First-principles data

According to LAK, Sc5RuAu4 (#123) has a DOS near EF (about ±0.4 eV) of 0.596 states/eV per atom.

According to LAK, Rh2SnPb3 (Fmm2) has a DOS near EF (about ±0.4 eV) of 0.497 states/eV per atom.

According to v2-sregTM, NbRh (#51) has a DOS near EF (about ±0.4 eV) of 0.893 states/eV per atom.

At the HSE06 level, β-W shows a DOS near EF (about ±0.4 eV) of 0.266 states/eV per atom.

At the MS-PBEl level, the Hf_Ti defect (next to 8 Ru) in Ti4MoRu3 (#123) (sublattice concentration 1/16) shows a DOS near EF (about ±0.4 eV) of 0.550 states/eV per atom.

According to LDA, the neutral V_Bi defect (12-fold site) in Ba7Bi3O2 (#139) (24-atom supercell) has a DOS near EF (about ±0.4 eV) of 0.672 states/eV per atom.

According to rev-vdW-DF2, the neutral v_W defect (site 3 of 3) in VW3Se8 (#25) (24-atom supercell) has a DOS near EF (about ±0.4 eV) of 0.642 states/eV per atom and a maximum site-projected spin moment of 0.011 Bohr magnetons.

At the HSE06 level, the neutral V_C defect in Sc4CNSe2 (#10) (32-atom supercell) shows a DOS near EF (about ±0.4 eV) of 0.277 states/eV per atom.

According to rev-vdW-DF2, Pd4Te (P-421c) has a DOS near EF (about ±0.4 eV) of 0.482 states/eV per atom.

At the HSE06 level, Sr2MnO3F (#129) (remark: not the ground state) shows a DOS near EF (about ±0.4 eV) of 0.002 states/eV per atom and a maximum site-projected spin moment of 3.403 Bohr magnetons.

According to PBEsol, Ca4Fe4P4C3N (#107) has a DOS near EF (about ±0.4 eV) of 0.663 states/eV per atom, a spin polarisation near the Fermi level of -36.59 %, a maximum site-projected spin moment of 0.619 Bohr magnetons and an energy relative to the composition-weighted average of CaFePN and CaFePC in their P4/nmm forms of -1.734 meV per atom.

At the r2SCAN+SOC level, the Ta_Zr defect in ZrI2Cl (#40) (sublattice concentration 1/8) (remark: doubtful) shows a DOS near EF (about ±0.4 eV) of 0.442 states/eV per atom.

At the r2SCAN level, Ag2Cu7 (C2/m) shows a DOS near EF (about ±0.4 eV) of 0.287 states/eV per atom.

According to HSE06, the Ni_Ge defect in Zr4Co7Ge6 (#229) (sublattice concentration 1/12) has a DOS near EF (about ±0.4 eV) of 0.160 states/eV per atom.

According to LDA, ZrMoSeTe3 (#156) has a DOS near EF (about ±0.4 eV) of 0.388 states/eV per atom.

At the r2SCAN level, Zr6FeSb2 (#189) shows a DOS near EF (about ±0.4 eV) of 0.904 states/eV per atom.